Relaxed structures from a DFT study of interstitial O near the interface of amorphous HfO2 on amorphous Al2O3

They can include metastable forms and reference structures, such as a clean host or a free molecule. Learned potentials proposed many of the starting structures, and made any amorphous part.

A periodic cell (Al52Hf40O159, charge -1, net moment 1 μB), relaxed in HSE06:
251
Lattice="11 0 0 0 11 0 0 0 23.3476" pbc="T T T"
Al 3.309 7.184 0.008
O 0.76 4.54 0.15
Hf 0.042 6.574 0.254
Hf 1.189 9.527 0.325
Hf 4.702 2.318 0.43
O 2.41 0.196 0.51
O 9.679 3.088 0.505
O 3.762 5.475 0.511
O 7.127 7.277 0.624
Hf 8.169 1.856 0.796
Hf 4.508 10.014 0.962
Hf 8.054 8.971 1.073
O 1.741 7.632 1.15
O 10.029 8.232 1.152
O 4.417 7.84 1.323
O 8.586 10.998 1.457
O 7.459 4.994 1.591
O 1.003 1.968 1.676
O 6.303 9.849 1.798
O 5.051 3.766 1.95
Hf 5.34 5.831 1.855
O 4.388 1.157 1.989
O 10.168 5.639 2.002
Hf 0.068 3.792 2.153
O 0.844 9.9 2.321
O 7.034 1.765 2.578
O 3.398 9.937 2.617
Hf 2.344 0.739 2.749
O 1.616 4.445 3.066
Hf 2.877 7.998 3.061
Hf 10.63 8.406 3.149
O 8.422 9.056 3.159
Hf 8.421 5.272 3.334
O 3.874 6.274 3.305
Hf 7.362 10.91 3.384
O 9.531 3.491 3.522
O 6.577 6.464 3.495
Hf 5.287 2.629 3.652
O 1.136 7.25 3.687
O 3.478 1.832 4.125
O 9.405 6.979 4.161
O 7.078 3.957 4.325
O 1.26 0.849 4.436
O 8.969 0.578 4.457
O 4.512 4.23 4.597
Hf 2.614 5.137 4.63
Hf 7.455 7.937 4.73
O 6.358 9.741 4.736
O 3.226 8.519 4.934
Hf 8.381 2.51 5.043
O 10.733 9.182 4.987
O 6.464 1.525 5.091
Hf 10.764 0.128 5.487
O 1.897 3.491 5.561
Hf 5.715 5.551 5.624
O 7.749 6.029 5.718
O 5.767 7.575 5.87
O 4.176 0.226 6.03
O 1.31 6.035 6.038
Hf 2.645 1.615 6.108
O 10.044 5.073 6.108
Hf 10.511 7.164 6.07
Hf 4.62 9.248 6.054
O 10.277 2.088 6.181
O 8.56 8.585 6.233
O 3.807 5.868 6.444
O 1.392 0.011 6.823
O 8.087 3.159 6.9
O 4.337 2.78 6.955
Hf 0.616 4.087 7.001
Hf 5.618 1.199 7.181
O 0.9 8.185 7.295
O 9.875 10.624 7.406
O 7.702 0.808 7.478
O 6.276 4.991 7.489
Hf 8.426 5.099 7.473
Hf 7.904 9.822 7.584
Hf 2.522 6.925 7.667
O 5.864 10.09 7.689
O 1.606 2.416 7.819
O 9.59 6.903 7.847
O 3.686 8.662 7.864
Hf 9.389 1.794 8.083
Hf 0.615 9.907 8.341
O 10.04 3.797 8.413
O 1.577 5.22 8.36
O 3.803 0.72 8.568
Hf 4.89 4.038 8.613
O 5.914 2.283 8.904
O 0.001 0.801 9.346
O 4.088 5.893 9.287
O 8.336 9.213 9.37
O 8.356 5.477 9.509
Hf 4.272 9.928 9.467
Hf 2.18 1.581 9.586
O 2.084 10.281 9.724
O 3.236 3.423 9.769
O 2.063 7.225 9.866
Hf 9.362 7.307 9.87
O 10.918 8.687 9.896
O 8.862 2.145 9.984
O 5.772 8.454 10.037
Hf 2.183 5.186 10.282
O 5.846 10.981 10.449
O 5.777 4.076 10.543
O 0.739 3.819 10.573
Hf 9.495 4.04 10.553
Hf 5.441 1.976 10.864
Hf 4.598 7.067 10.872
O 10.435 6.043 11.039
O 3.618 1.224 11.138
Hf 7.223 9.622 11.095
O 3.579 8.843 11.182
Hf 10.22 0.807 11.28
Hf 1.478 8.801 11.289
O 8.296 7.836 11.494
O 1.254 1.45 11.573
O 8.341 0.168 11.802
O 3.192 5.949 11.98
O 10.124 2.669 12.1
O 8.164 4.409 12.066
O 6.087 6.389 12.081
O 0.031 10.091 12.111
Al 0.829 3.16 12.224
Al 6.356 4.564 12.164
O 6.705 1.997 12.478
Al 2.74 1.177 12.7
O 4.987 3.131 12.752
Al 10.729 6.252 12.779
O 1.109 7.415 12.819
Al 7.435 7.262 12.977
O 6.776 9.062 13.005
O 0.604 4.747 13.12
Al 8.205 1.316 13.335
O 2.2 2.876 13.35
O 2.142 10.49 13.282
O 4.301 0.628 13.563
O 9.071 6.317 13.576
Al 2.754 6.615 13.613
O 9.878 0.724 13.708
Al 0.374 10.661 13.891
Al 5.586 1.74 13.989
Al 8.398 4.54 13.98
O 6.649 4.611 13.977
O 3.561 8.206 13.985
O 8.685 2.806 14.306
Al 3.63 10.052 14.256
O 6.971 0.555 14.455
O 4.375 5.849 14.467
Al 6.813 9.793 14.63
Al 1.52 4.092 14.67
O 6.753 7.273 14.747
O 0.879 1.197 14.946
Al 10.257 2.113 14.947
Al 4.908 7.519 14.998
Al 5.365 4.575 15.142
O 1.957 5.847 15.055
O 10.83 9.632 15.224
O 5.189 9.503 15.307
O 10.862 3.804 15.389
O 5.241 2.757 15.455
O 8.204 9.216 15.581
O 8.472 5.194 15.835
O 3.172 10.9 15.77
Al 8.205 7.323 15.871
Al 2.236 1.387 16.028
O 2.44 3.227 15.975
O 9.974 7.098 16.22
O 9.66 1.209 16.34
Al 9.319 10.416 16.352
Al 10.265 5.197 16.455
Al 0.057 8.459 16.515
O 4.274 7.314 16.654
Al 2.327 6.284 16.788
O 5.848 4.912 16.881
Al 4.354 10.324 17.011
Al 5.545 2.351 17.19
O 1.631 7.938 17.151
Al 7.615 4.69 17.321
O 0.766 5.529 17.343
O 7.269 2.869 17.388
O 5.389 0.673 17.537
O 7.346 7.191 17.462
Al 8.532 1.667 17.571
O 10.345 9.703 17.638
O 8.012 10.998 17.6
O 2.536 1.58 17.738
Al 2.571 3.413 17.767
Al 5.595 7.606 17.778
O 3.211 5.18 17.898
O 9.663 4.414 17.989
O 5.471 9.305 18.01
O 2.938 10.099 18.18
O 4.438 3.17 18.417
Al 4.918 4.981 18.451
Al 6.755 10.358 18.627
Al 2.112 8.683 18.681
O 1.212 3.55 18.948
Al 0.203 5.034 19.009
O 9.151 2.076 19.138
O 7.64 5.165 19.052
Al 2.694 0.533 19.236
O 5.313 6.59 19.158
Al 7.986 7.049 19.245
Al 10.694 10.4 19.23
O 0.863 0.663 19.531
O 9.688 7.002 19.535
O 7.573 8.945 19.455
Al 8.842 3.878 19.581
O 0.691 9.024 19.686
O 3.057 7.944 19.937
O 1.102 6.283 19.957
O 6.699 0.47 20.106
Al 1.014 2.324 20.2
O 2.765 2.005 20.293
O 5.36 4.463 20.27
Al 3.982 3.237 20.386
O 9.458 10.807 20.391
Al 8.267 1.306 20.521
Al -0.001 7.594 20.461
O 3.789 10.666 20.518
O 10.295 4.245 20.553
O 7.847 3.076 20.846
Al 2.685 6.338 20.769
Al 5.731 6.13 20.966
O 7.243 7.053 20.966
O 2.984 4.562 21.11
Al 3.983 8.914 21.133
Al 7.235 8.794 21.164
Al 5.281 0.34 21.255
O 5.07 2.284 21.428
Al 6.397 3.527 21.633
O 5.651 9.416 21.559
O 4.323 6.996 21.703
O 0.499 2.437 21.912
Al 9.534 10.657 22.133
O 0.077 8.114 22.178
O 8.478 1.046 22.298
Al 10.386 3.894 22.355
O 6.421 5.141 22.386
O 1.941 6.373 22.418
O 8.371 9.345 22.42
O 9.443 5.56 22.725
O 3.121 8.994 22.771
Al 2.51 4.598 22.886
O 0.067 10.974 22.884
O 5.166 0.429 23.03
O 2.836 2.839 23.227
Al 1.362 1.594 23.287
O 6.629 2.764 23.289
Al 7.781 5.752 23.344

A periodic cell (Al52Hf40O159, charge -2), relaxed in HSE06:
251
Lattice="11 0 0 0 11 0 0 0 23.3476" pbc="T T T"
Al 3.297 7.198 0.005
O 0.753 4.556 0.139
Hf 0.03 6.593 0.242
Hf 1.188 9.539 0.317
Hf 4.699 2.336 0.434
O 2.41 0.207 0.506
O 9.676 3.107 0.498
O 3.753 5.489 0.505
O 7.114 7.309 0.611
Hf 8.174 1.864 0.792
Hf 4.497 10.019 0.966
O 1.731 7.645 1.149
O 10.01 8.242 1.143
Hf 8.045 9.001 1.075
O 4.408 7.849 1.321
O 8.58 0.01 1.46
O 7.449 5.016 1.567
O 0.996 1.977 1.666
O 6.287 9.864 1.818
O 5.047 3.783 1.948
Hf 5.329 5.849 1.855
O 4.377 1.168 1.989
O 10.164 5.649 1.988
Hf 0.068 3.806 2.137
O 0.819 9.92 2.306
O 7.014 1.772 2.552
O 3.376 9.94 2.614
Hf 2.339 0.753 2.742
O 1.612 4.46 3.059
Hf 2.855 8.003 3.076
Hf 10.603 8.443 3.144
O 8.403 9.066 3.161
Hf 8.413 5.276 3.3
O 3.855 6.276 3.295
Hf 7.337 10.926 3.406
O 9.524 3.488 3.483
O 6.577 6.471 3.488
Hf 5.289 2.63 3.645
O 1.101 7.283 3.688
O 3.473 1.847 4.113
O 9.375 6.976 4.145
O 7.088 3.972 4.31
O 8.971 0.597 4.424
O 1.263 0.848 4.431
O 4.524 4.231 4.605
Hf 2.626 5.114 4.632
Hf 7.437 7.936 4.736
O 6.395 9.749 4.793
O 3.205 8.521 4.945
O 6.475 1.521 5.044
Hf 8.386 2.524 5.024
O 10.694 9.208 4.974
Hf 10.743 0.152 5.476
O 1.914 3.462 5.541
Hf 5.697 5.542 5.674
O 7.717 6.042 5.771
O 5.745 7.576 5.866
O 4.207 0.215 5.957
O 1.28 6.006 6.018
Hf 10.473 7.123 6.033
Hf 2.654 1.578 6.099
O 10.016 5.032 6.053
Hf 4.583 9.229 6.117
O 10.258 2.103 6.164
O 8.568 8.538 6.248
O 3.785 5.9 6.406
O 1.374 10.995 6.8
O 8.064 3.155 6.88
O 4.335 2.783 6.975
Hf 0.611 4.057 6.963
Hf 5.591 1.169 7.213
O 0.862 8.171 7.256
O 7.661 0.802 7.449
O 9.84 10.634 7.381
O 6.23 4.938 7.529
Hf 8.409 5.074 7.464
Hf 2.478 6.922 7.633
Hf 7.875 9.814 7.553
O 5.842 10.072 7.708
O 1.597 2.377 7.788
O 9.627 6.825 7.83
O 3.665 8.627 7.896
Hf 9.331 1.808 8.097
O 1.707 5.106 8.298
Hf 0.569 9.885 8.293
O 3.763 0.643 8.411
O 10.081 3.806 8.383
Hf 4.869 3.936 8.672
O 5.824 2.221 8.983
O 8.294 9.16 9.319
O 10.94 0.804 9.361
O 4.154 5.827 9.369
Hf 2.204 1.488 9.505
O 8.3 5.47 9.494
Hf 4.278 9.991 9.579
O 1.953 7.13 9.739
O 2.037 10.224 9.657
O 8.566 2.362 9.799
O 3.199 3.327 9.823
Hf 9.329 7.288 9.837
O 10.843 8.749 9.887
O 5.762 8.473 10.099
Hf 2.21 5.138 10.26
O 5.979 10.962 10.419
Hf 9.483 4.012 10.488
O 0.66 3.962 10.652
O 5.685 3.951 10.78
Hf 4.673 7.023 10.902
O 3.686 0.842 10.95
O 10.419 6.148 11.033
Hf 5.507 1.867 11.051
O 3.518 8.74 11.144
Hf 7.296 9.602 11.122
Hf 1.471 8.604 11.175
Hf 10.454 0.585 11.356
O 1.378 1.588 11.474
O 8.312 7.81 11.468
O 8.553 0.076 11.753
O 10.044 2.511 11.896
O 3.194 5.955 11.964
O 8.307 4.484 12.089
Al 6.564 4.635 12.11
O 6.182 6.391 12.087
O 0.42 10.054 12.204
Al 0.668 3.191 12.254
O 6.882 1.992 12.529
Al 2.868 1.44 12.572
Al 10.681 6.271 12.782
O 1.15 7.334 12.786
O 4.448 2.229 12.871
Al 7.51 7.291 13.027
O 6.929 9.018 13.044
O 0.344 4.712 13.226
Al 8.436 1.394 13.27
O 1.955 2.899 13.431
O 2.462 10.907 13.431
O 10.178 0.771 13.649
O 9.053 6.379 13.618
Al 2.788 6.627 13.624
O 5.232 10.876 13.668
O 6.623 4.415 13.893
Al 5.765 1.569 13.964
Al 8.437 4.54 14.016
O 3.639 8.214 14.01
Al 0.674 10.714 14.008
O 8.929 2.856 14.249
Al 3.807 10.05 14.271
O 4.402 5.809 14.456
Al 6.684 9.976 14.537
O 7.376 0.633 14.575
Al 1.485 4.112 14.728
O 6.773 7.143 14.758
O 0.236 9.392 15.015
Al 10.381 2.09 15.057
Al 5.356 4.478 15.107
O 1.97 5.857 15.052
Al 4.961 7.467 15.058
O 0.924 1.12 15.246
O 5.32 2.642 15.447
O 10.944 3.756 15.582
O 8.167 9.25 15.556
O 5.318 9.3 15.592
O 3.474 0.046 15.747
O 8.492 5.101 15.834
Al 8.173 7.428 15.883
Al 2.408 1.431 16.042
O 2.561 3.276 15.975
O 9.576 1.204 16.349
O 9.925 7.109 16.257
Al 0.08 8.463 16.429
Al 9.07 10.475 16.438
Al 10.267 5.21 16.495
O 4.218 7.225 16.692
O 5.831 4.886 16.843
Al 2.369 6.303 16.804
Al 4.423 10.288 17.06
Al 5.557 2.31 17.207
O 1.623 7.931 17.164
Al 7.585 4.697 17.305
O 7.26 2.886 17.439
O 0.789 5.552 17.356
O 7.298 7.236 17.464
O 10.322 9.759 17.501
Al 8.533 1.718 17.619
O 7.978 0.051 17.735
O 5.451 0.635 17.654
O 2.624 1.617 17.758
Al 2.59 3.44 17.775
Al 5.543 7.628 17.794
O 9.683 4.459 18.04
O 3.206 5.181 17.965
O 2.909 10.123 18.13
O 5.383 9.285 18.222
O 4.476 3.17 18.43
Al 4.932 4.975 18.445
Al 2.094 8.704 18.659
Al 6.683 10.396 18.712
O 1.216 3.547 18.949
Al 0.224 5.035 19.011
O 7.616 5.191 19.03
Al 10.67 10.427 19.139
Al 2.701 0.545 19.219
O 9.178 2.122 19.169
O 5.307 6.582 19.163
Al 7.95 7.087 19.244
O 0.861 0.674 19.477
O 7.568 8.979 19.485
Al 8.84 3.932 19.597
O 9.639 7.052 19.566
O 0.644 9.046 19.619
O 3.021 7.974 19.939
O 1.073 6.306 19.967
O 6.699 0.5 20.183
Al 1.007 2.315 20.19
O 2.756 2.003 20.31
O 5.355 4.467 20.287
Al 3.97 3.246 20.387
Al 10.977 7.63 20.445
O 9.472 10.831 20.357
Al 8.28 1.337 20.535
O 3.79 10.675 20.507
O 10.296 4.278 20.57
Al 2.665 6.355 20.758
O 7.843 3.11 20.855
Al 5.71 6.137 20.966
O 7.217 7.064 20.977
O 2.97 4.577 21.105
Al 3.978 8.924 21.123
Al 7.223 8.804 21.185
Al 5.263 0.36 21.28
O 5.048 2.302 21.452
Al 6.384 3.542 21.637
O 5.638 9.427 21.587
O 4.303 7.011 21.692
O 0.493 2.444 21.902
Al 9.554 10.66 22.096
O 0.084 8.152 22.167
O 8.519 1.064 22.297
Al 10.384 3.907 22.351
O 6.397 5.155 22.396
O 1.93 6.389 22.415
O 8.375 9.369 22.418
O 9.431 5.588 22.722
O 3.115 9.007 22.768
Al 2.502 4.612 22.879
O 0.078 10.989 22.865
O 5.16 0.443 23.047
O 2.83 2.855 23.23
Al 1.358 1.602 23.276
O 6.631 2.766 23.284
Al 7.766 5.787 23.324

A periodic cell (Al52Hf40O159, charge +2), relaxed in HSE06:
251
Lattice="11 0 0 0 11 0 0 0 23.3476" pbc="T T T"
Al 7.793 5.75 0.04
Al 3.307 7.197 0.043
O 0.761 4.543 0.162
Hf 0.045 6.585 0.274
Hf 4.687 2.279 0.448
Hf 1.183 9.541 0.363
O 2.406 0.203 0.542
O 9.678 3.087 0.517
O 3.762 5.479 0.523
O 7.141 7.284 0.632
Hf 8.169 1.855 0.817
Hf 4.514 10.015 1.026
Hf 8.066 8.971 1.087
O 1.744 7.648 1.172
O 10.05 8.254 1.155
O 4.42 7.843 1.354
O 8.599 -0.001 1.459
O 7.451 4.978 1.614
O 1.002 1.977 1.689
O 6.321 9.844 1.82
Hf 5.333 5.812 1.877
O 4.404 1.113 2.004
O 5.034 3.739 1.952
O 10.165 5.644 2.014
Hf 0.073 3.796 2.168
O 0.83 9.923 2.345
O 7.05 1.761 2.6
O 3.385 9.927 2.674
Hf 2.337 0.735 2.762
O 1.629 4.439 3.072
Hf 2.872 7.982 3.093
Hf 10.626 8.408 3.161
O 8.438 9.049 3.171
Hf 8.428 5.264 3.349
O 3.876 6.257 3.313
Hf 7.379 10.901 3.395
O 9.543 3.487 3.538
O 6.585 6.446 3.517
Hf 5.303 2.623 3.657
O 1.123 7.246 3.702
O 3.483 1.84 4.119
O 9.41 6.972 4.178
O 7.09 3.944 4.348
O 8.99 0.567 4.468
O 1.281 0.839 4.468
O 4.538 4.221 4.603
Hf 2.639 5.107 4.626
Hf 7.467 7.921 4.738
O 6.362 9.72 4.726
Hf 8.409 2.502 5.044
O 3.218 8.448 4.985
O 10.746 9.163 5.012
O 6.485 1.509 5.107
Hf 10.771 0.106 5.494
O 1.916 3.474 5.574
Hf 5.744 5.529 5.641
O 7.77 6.013 5.742
O 5.781 7.553 5.88
O 4.205 0.219 5.995
O 1.34 6.017 6.037
Hf 4.649 9.236 6.017
Hf 2.653 1.585 6.08
O 10.067 5.055 6.119
Hf 10.54 7.148 6.062
O 10.299 2.069 6.194
O 8.57 8.573 6.246
O 3.833 5.818 6.474
O 1.419 10.99 6.843
O 8.119 3.142 6.913
O 4.367 2.773 6.96
Hf 0.644 4.094 7.001
Hf 5.661 1.18 7.128
O 0.928 8.165 7.306
O 9.901 10.605 7.419
O 7.731 0.781 7.477
O 6.299 4.965 7.522
Hf 8.442 5.084 7.476
Hf 2.567 6.919 7.628
Hf 7.928 9.796 7.599
O 5.885 10.07 7.653
O 1.616 2.399 7.812
O 9.617 6.881 7.856
O 3.722 8.647 7.855
Hf 9.412 1.775 8.068
Hf 0.642 9.886 8.338
O 10.081 3.772 8.426
O 1.554 5.277 8.39
O 3.843 0.706 8.513
Hf 4.893 3.97 8.582
O 6.004 2.3 8.88
O 4.158 5.814 9.319
O 0.009 0.783 9.368
O 8.426 9.175 9.382
Hf 4.315 9.91 9.399
Hf 2.245 1.56 9.512
O 8.396 5.44 9.541
O 3.222 3.397 9.716
O 2.126 10.279 9.724
O 2.273 7.241 9.938
Hf 9.439 7.282 9.86
O 0.019 8.612 9.911
O 8.872 2.14 10.003
O 5.815 8.412 10.024
Hf 2.257 5.159 10.26
O 5.989 10.901 10.277
Hf 9.586 4.024 10.51
O 0.787 3.804 10.588
Hf 5.694 1.819 10.818
O 5.651 3.899 10.781
Hf 4.555 7.097 10.849
O 10.513 5.989 11.032
O 3.836 1.157 11.065
Hf 7.275 9.54 11.061
O 3.653 8.92 11.21
Hf 10.187 0.799 11.258
Hf 1.546 8.805 11.304
O 8.399 7.816 11.518
O 1.363 1.405 11.556
O 8.256 0.239 11.76
Al 6.528 4.695 12.04
O 3.242 5.889 12.016
O 6.151 6.44 12.022
O 10.209 2.621 12.135
O 8.258 4.374 12.051
O 10.995 10.091 12.081
Al 0.893 3.093 12.182
Al 2.859 0.88 12.498
O 6.465 2.025 12.698
Al 10.759 6.218 12.754
O 1.141 7.364 12.813
O 2.566 2.732 12.948
Al 7.48 7.282 12.975
O 6.834 9.051 13.003
O 0.704 4.657 13.168
O 2.158 10.325 13.173
Al 8.105 1.276 13.325
O 4.256 0.571 13.637
O 9.114 6.252 13.576
Al 2.792 6.589 13.612
O 9.758 0.642 13.741
O 6.579 4.561 13.845
Al 0.301 10.617 13.819
O 3.181 3.486 13.925
Al 8.362 4.52 13.97
O 3.602 8.15 13.977
Al 5.625 1.513 14.191
O 8.642 2.785 14.281
Al 3.605 9.933 14.255
O 7.003 0.438 14.536
O 4.362 5.837 14.548
O 0.881 1.257 14.667
Al 6.829 9.673 14.664
Al 1.237 4.44 14.844
O 6.751 7.286 14.756
Al 10.194 2.081 14.881
Al 5.409 4.578 15.134
O 1.92 6.014 15.13
Al 4.897 7.49 15.06
O 2.538 3.19 15.177
O 10.859 9.646 15.229
O 5.176 9.463 15.333
O 5.265 2.762 15.419
O 10.755 3.823 15.484
O 8.223 9.178 15.632
O 3.045 10.74 15.744
Al 2.203 1.273 15.808
O 8.39 5.218 15.823
Al 8.168 7.323 15.928
O 9.723 1.222 16.35
O 9.934 7.117 16.261
Al 9.321 10.432 16.341
Al 10.155 5.261 16.521
Al 0.049 8.473 16.535
O 4.238 7.329 16.726
O 5.845 4.889 16.88
Al 2.316 6.331 16.895
Al 4.344 10.302 16.993
Al 5.553 2.387 17.182
O 1.617 7.977 17.217
O 0.711 5.561 17.334
O 5.259 0.729 17.351
O 2.386 1.83 17.404
O 7.287 2.859 17.381
Al 7.611 4.675 17.355
O 7.308 7.188 17.511
O 8.01 0.024 17.586
Al 8.573 1.684 17.58
O 10.342 9.732 17.64
O 3.177 5.083 17.893
Al 5.565 7.629 17.857
O 9.546 4.457 17.993
O 5.495 9.349 18.056
Al 2.586 3.359 18.215
O 2.917 10.195 18.186
O 4.512 3.167 18.452
Al 4.934 4.968 18.467
Al 2.098 8.757 18.72
Al 6.87 10.285 18.679
O 1.008 3.637 18.958
Al 0.075 5.181 19.059
O 7.572 5.159 19.089
O 9.184 2.09 19.157
O 5.241 6.575 19.19
Al 10.684 10.441 19.231
Al 2.68 0.565 19.265
Al 8.021 7.005 19.272
O 0.877 0.719 19.497
O 9.765 6.853 19.501
O 7.704 8.913 19.475
Al 8.791 3.877 19.619
O 0.661 9.064 19.705
O 2.73 2.238 19.935
O 1.146 6.331 19.954
O 3.057 8.019 19.957
O 6.705 0.468 20.072
Al 0.845 2.394 20.175
O 5.366 4.471 20.33
O 9.47 10.841 20.405
Al 8.263 1.309 20.534
Al 4.021 3.289 20.486
Al 0.014 7.61 20.479
O 10.23 4.256 20.595
O 3.714 10.781 20.576
O 7.793 3.048 20.835
Al 2.705 6.385 20.808
Al 5.727 6.135 21.011
O 7.244 7.05 20.956
O 2.974 4.589 21.121
Al 7.251 8.784 21.176
Al 3.956 8.965 21.169
Al 5.295 0.34 21.257
O 5.649 9.439 21.427
O 5.044 2.261 21.456
Al 6.397 3.528 21.686
O 4.316 7.016 21.721
O 0.504 2.446 21.907
O 0.059 8.117 22.18
Al 9.532 10.672 22.157
O 8.468 1.055 22.307
Al 10.375 3.914 22.392
O 6.437 5.149 22.417
O 1.938 6.391 22.44
O 8.365 9.357 22.425
O 9.445 5.573 22.749
O 3.132 9.014 22.802
Al 2.504 4.606 22.909
O 0.077 10.995 22.888
O 5.176 0.385 23.034
O 2.837 2.826 23.188
Al 1.336 1.586 23.304
O 6.609 2.745 23.309
